Simulation summary

According to DD-r2SCANH, orthorhombic Nb₂NdCsO₇ (Pmc2₁) (remark: 4f levels left out) has a theoretical band gap of 5.05 eV. In the lab, Nb2NdCsO7 (phase not stated) shows a band gap of 3.64 eV (powder).